DFT results

According to WC, LaAuAl5Ga [P4mm, tetragonal] (remark: doubtful: it includes the strain energy of another functional's geometry) has an alloy formation enthalpy from the P4/mmm parent compounds LaAuGa6 and LaAuAl6 of -52.97 meV/atom.